{"compound": "monoclinic HfO₂", "space_group": "P2₁/c, monoclinic", "system": "interstitial N atom adjacent to a substitutional Ta impurity at the Hf site (Nᵢ–Ta_Hf), charge +1, spin 1/2, about C1 symmetry, nucleus: Ta with 7 O at 2.00 to 2.27 Å and 1 N at 2.10 Å, part of the defect, 2.1 Å from the atom with the most spin", "method": "HSE06 hybrid DFT", "remark": "transition-metal guests' couplings missed their lab check; this charge is never the stable one; the PAW potential made test molecules' isotropic parts too large; the isotropic part lacks core polarization; in a test radical the isotropic part was over 25% off the all-electron value", "¹⁸¹Ta principal hyperfine constant of smallest magnitude [MHz]": -31.5, "¹⁸¹Ta hyperfine matrix eigenvalue with the middle absolute value [MHz]": -35.0, "¹⁸¹Ta A-tensor principal component with the largest absolute value [MHz]": -38.4}